Computed values

* Y3MnGa3Ge2 (P-62m): DFT-r2SCAN Y 4d PDOS at E_F (states/eV/Y atom) 0.58, Mn 3d PDOS at E_F (states/eV/Mn atom) 0.98, Ga 4s PDOS at E_F (states/eV/Ga atom) 0.032, Ga 4p PDOS at E_F (states/eV/Ga atom) 0.15, Ge 4s PDOS at E_F (states/eV/Ge atom) 0.017, Ge 4p PDOS at E_F (states/eV/Ge atom) 0.17
* Sr2Pd6SiSb (C2/m): DFT-r2SCAN Sr 4d PDOS at E_F (states/eV/Sr atom) 0.20, Pd 4d PDOS at E_F (states/eV/Pd atom) 0.27, Si 3p PDOS at E_F (states/eV/Si atom) 0.59, Sb 5s PDOS at E_F (states/eV/Sb atom) 0.029, Sb 5p PDOS at E_F (states/eV/Sb atom) 0.74